Calculated properties

monoclinic ZrO2 (P21/c), Pt on Zr's site, net spin 0 μB at charge -2 and 1 μB at charge -3 | DD-r²SCAN (remark: one charge is never the lowest (negative U); from an extrapolated curve; such barriers missed their lab check, and real ones can be far lower) | classical activation energy for electron capture at charge -2, from the CC diagram 0.11 eV | Marcus barrier for electron capture in charge state -2 0.12 eV
Si(001)(2×1)-Cl, band of the symmetric Si-Cl stretch of Cl bonded to Si (mixed with the Ge-Si stretch of Si bonded to three Cl and Ge; one mode per cell) at the reacting site after the step SiCl2(g) + Cl* → SiCl3* (at a surface Ge atom next to Si), 2.4 nm² supercell | rev-vdW-DF2 (remark: the product may have lower forms) | ⟨d⟩ of the stretching bonds 2.053 Å
zinc-blende ZnS (F-43m, no. 216), chromium replacing zinc | r²SCAN | Q_Bader(Cr), q = +2 1.45 e | Q_Bader(Cr), q = +1 1.39 e | Q_Bader(Cr), q = 0 1.22 e | Q_Bader(Cr), q = -1 0.90 e
amorphous oxide with a metal composition of In:Ga:Zn = 5:1:3, Ga atom (bonded to 4 O; 2.65 Å from the defect) at an O vacancy holding one H (charge +1; as H on metal; the missing O was bonded to 2 In and 2 Zn; nearest metals Zn at 1.9 Å, Zn at 2.0 Å, In at 2.2 Å, In at 2.4 Å and Ga at 3.3 Å) | r²SCAN (remark: not checked against measurements; a learned potential made the glass; without the cell's charged background, about 0.2 eV higher per unit of positive charge; with the core hole its sign may differ) | initial-state Ga 1s core-level shift (CLS) from the mean Ga binding energy in the defect-free film 0.05 eV | initial-state Ga 1s core-level shift (CLS) from the same atom's binding energy in the pristine structure 0.10 eV
hydroxylated m-HfO2(-111) (2.3 terminal OH nm⁻², 2.3 bridging OH nm⁻²), reaction O-H* + Sb(OEt)3 → O-Sb(OEt)2* + EtOH (first ligand exchange), surface cell area 1.31 nm² | ωB97M-V//r²SCAN+rVV10 (remark: not checked against measurements) | reaction energy at the most stable site found, from separated reactants to separated products -1.85 eV
Ge at the Σ13 symmetric tilt grain boundary of bcc Mo with boundary plane (510) and tilt axis [001], A = 0.76 nm² per solute | r²SCAN (remark: this method missed its lab check) | segregation energy at the preferred site with respect to the substitutional position in bulk Mo (negative = exothermic) -1.00 eV
ZnTe (F-43m, no. 216), complex formed by nitrogen replacing tellurium and aluminum replacing zinc, charge 0, C3v symmetry, local vibrational mode: the 3rd highest of 4 found about its light atoms | r²SCAN (remark: further local modes may be missing) | kinetic energy distribution (KED) fraction for the Al atom in the defect 0.59 | kinetic energy distribution (KED) fraction for the N atom in the defect 0.17 | mode KE fraction on one Zn at 2.05 Å from defect N (max. of 3 values) 0.07 | fraction of the mode's kinetic energy on a Zn atom 2.05 Å from the defect's N atom (2nd largest fraction among 3 such atoms) 0.07 | kinetic energy fraction of the mode localised on the 3rd largest contributor of the 3 Zn neighbours at 2.05 Å from the defect N 0.07 | vibration angle of the defect's Al atom from a ⟨111⟩ direction 0 degrees
vacant O site in amorphous In–Ga–Zn oxide (In:Ga:Zn = 2:1:2), S1 (161-atom structural model) | HSE06 + transition-state theory with r²SCAN prefactors (remark: a learned potential made the glass; not checked against measurements; corrected for the glass's own relaxation) | effective activation energy of defect diffusion, charge state +2, 100 to 400 °C 1.53 eV | log₁₀(D₀ / cm² s⁻¹) for charge state +2, 100–400 °C -0.1